DFT results

- Sn on Zr's site in amorphous Zr41Si11N48, mean over sites: RPBE on r²SCAN geometries (remark: not checked against measurements; a learned potential made the glass; some hops differ from the host atom's; some hops end in hardly any well; sites were chosen for an easy hop of the host's atom) E$_a$(vacancy hop) − E$_a$(Zr self-hop), from barrier difference minus vacancy binding -1.40 eV